Ba4Te3O [Pm-3m] by DFT (PBEsol) (remark: doubtful: the cell and its end members may not have kept one structure) -> enthalpy of mixing ΔH_mix from the Fm-3m end members BaO and BaTe 320.0 meV/atom
Ba2TeO [P4/mmm] by TPSS (remark: doubtful: it includes the strain energy of another functional's geometry) -> enthalpy of mixing ΔH_mix from the Fm-3m end members BaO and BaTe 533.8 meV/atom
Ba4TeO3 [Pm-3m] by r2SCAN meta-GGA (remark: doubtful: the cell and its end members may not have kept one structure) -> enthalpy of mixing ΔH_mix from the Fm-3m end members BaO and BaTe 556.4 meV/atom